YCd2SbO6 (space group R3) / DFT-PBEsol / cell volume per atom 13.1 Å^3/atom